DFT results

LDA gives a neutral Rb vacancy in Rb2CaAgF6 in P4/mmm (30-atom cell) a N(E) within ~0.4 eV of EF of 0.233 states/eV per atom.
HSE predicts that a Re-on-Nb substitution in A15 niobium-germanium in Pm-3n, #223 (1 in 24) (remark: doubtful: the cells may differ in a second way, such as a distortion that only some of them made, so their differences needn't come from the stated change) has a N(E) within ~0.4 eV of EF of 0.739 states/eV per atom.
GGA-PBEsol predicts that a neutral Ba interstitial in BaMoSbO6 in P312 (27-atom cell) has a N(E) within ~0.4 eV of EF of 0.205 states/eV per atom.
HISS gives Zr5Te4 in I4/m a N(E) within ~0.4 eV of EF of 0.509 states/eV per atom.
LDA gives a neutral H interstitial in Co6ZrSi4 in P-6m2 (33-atom cell) a N(E) within ~0.4 eV of EF of 0.639 states/eV per atom.
GGA-PBEsol predicts that a neutral Cu vacancy defect in CuFeHf2 in Fm-3m, #225 (32-atom cell) has a N(E) within ~0.4 eV of EF of 0.759 states/eV per atom, a spin polarization P close to the Fermi level of 4.81 %, a net spin magnetisation per cell of 1.195 μ_B and a maximum spin magnetic moment on a single atom of 0.686 μ_B.
HISS gives Ta3Ru4Al in R-3m a N(E) within ~0.4 eV of EF of 0.523 states/eV per atom.
r²SCAN predicts that a C-on-P substitution in Y6SbP2Se3 in P-1, #2 (1 in 6) has a N(E) within ~0.4 eV of EF of 0.291 states/eV per atom.
r2SCAN-L predicts that a neutral Ga-on-C antisite in TiMo2GaC2 in P63/mmc (48-atom cell) has a N(E) within ~0.4 eV of EF of 0.426 states/eV per atom.
r²SCAN gives an Au-on-Ir substitution (next to 4 Ir, 6 Ta and 2 W) in Ir4WTa3 in Pmmm, #47 (1 in 16) a N(E) within ~0.4 eV of EF of 0.578 states/eV per atom.
r²SCAN gives a W-on-Si substitution in CaF2-type cobalt disilicide (1 in 16) a N(E) within ~0.4 eV of EF of 0.336 states/eV per atom.
HSE predicts that Co substituting for Pt (next to 3 Hf, 1 In and 8 Pt) in HfPt4In in P21/m (1 in 16) has a N(E) within ~0.4 eV of EF of 0.261 states/eV per atom, a spin polarization P close to the Fermi level of -18.57 %, a net spin magnetisation per cell of 2.521 μ_B and a maximum spin magnetic moment on a single atom of 2.440 μ_B.
WC predicts that a Sr-on-Ba substitution in AlAu4Ba2Ge3 in P-4m2, #115 (12.5% Sr) has a N(E) within ~0.4 eV of EF of 0.436 states/eV per atom.
r²SCAN predicts that a neutral N vacancy in V2ZnN in R-3m (28-atom cell) has a N(E) within ~0.4 eV of EF of 0.627 states/eV per atom.
r²SCAN gives PdRhCa2N in P4/mmm, #123 a N(E) within ~0.4 eV of EF of 0.413 states/eV per atom.
optB88-vdW gives Zr2Hf3S6Te4 in P1, #1 a N(E) within ~0.4 eV of EF of 0.218 states/eV per atom.
HSE06+D3(BJ) gives Mo3TaSe4S2Te2 in Cm, #8 a N(E) within ~0.4 eV of EF of 0.253 states/eV per atom.
r²SCAN predicts that Ni substituting for Pt (10-fold site) in CaPt4Ga6 in P-6m2 (1 in 12) has a N(E) within ~0.4 eV of EF of 0.353 states/eV per atom.
mBEEF predicts that a Pd-on-Rh substitution in L12 Rh3Ti (1 in 24) has a N(E) within ~0.4 eV of EF of 0.766 states/eV per atom.
LDA+SOC gives Hf2Cu2GeSiBiSb in I212121, #24 a N(E) within ~0.4 eV of EF of 0.266 states/eV per atom.
r2SCAN+rVV10 gives a neutral Sn antisite on the Cd site (site 2 of 2) in SnCd3Se4 in P4/mmm, #123 (32-atom cell) a N(E) within ~0.4 eV of EF of 0.152 states/eV per atom.
LDA predicts that a neutral Sb interstitial in La5PSb4 in I4/mmm (30-atom cell) has a N(E) within ~0.4 eV of EF of 0.307 states/eV per atom.
GGA-PBEsol predicts that Rh2YAs2 in P4/nmm, #129 has a N(E) within ~0.4 eV of EF of 0.529 states/eV per atom.
r²SCAN gives a neutral Mn vacancy defect (next to 8 Ti) in Mn3NbTi2 in P4/mmm, #123 (24-atom cell) (remark: doubtful) a N(E) within ~0.4 eV of EF of 0.805 states/eV per atom, a spin polarization P close to the Fermi level of -54.24 %, a net spin magnetisation per cell of 4.808 μ_B and a maximum spin magnetic moment on a single atom of 3.098 μ_B.
r²SCAN predicts that a Si-on-Sb substitution in MgAgAs-type NiErSb (1 in 8) has a N(E) within ~0.4 eV of EF of 0.507 states/eV per atom, a spin polarization P close to the Fermi level of -47.69 %, a net spin magnetisation per cell of 24.09 μ_B and a maximum spin magnetic moment on a single atom of 2.952 μ_B.
r²SCAN predicts that a neutral Cu interstitial in Cu4TlS3 in P4/mmm (32-atom cell) has a N(E) within ~0.4 eV of EF of 0.421 states/eV per atom.
GGA-PBEsol gives a neutral Si vacancy defect (site 2 of 3) in AgAu3La2Si4 in P-4m2, #115 (30-atom cell) a N(E) within ~0.4 eV of EF of 0.363 states/eV per atom.
r²SCAN predicts that Hg2ZnMg3Sr3Ba3N3 in Pmmm, #47 has a N(E) within ~0.4 eV of EF of 0.620 states/eV per atom, a maximum phonon frequency at Γ (simulation cell) of 563.1 1/cm and a mixing enthalpy with respect to Pmmm BaSrMgZnN and Pmmm BaSrMgHgN of 0.508 meV atom⁻¹.
OFR2 predicts that a Hg-on-Zn substitution in ZnCuPtSr in R3m, #160 (1 in 8) (remark: doubtful) has a N(E) within ~0.4 eV of EF of 0.373 states/eV per atom.
HISS gives a Si-on-Ge substitution in Cu2TiGe in P4/mmm, #123 (25% Si) a N(E) within ~0.4 eV of EF of 0.251 states/eV per atom.
r²SCAN predicts that Y5SiSe5 in C2/m, #12 has a N(E) within ~0.4 eV of EF of 0.210 states/eV per atom.
HSE gives a neutral Pt vacancy defect (site 3 of 3) in Ga3PdPt4Sr2 in P-4m2, #115 (30-atom cell) a N(E) within ~0.4 eV of EF of 0.346 states/eV per atom.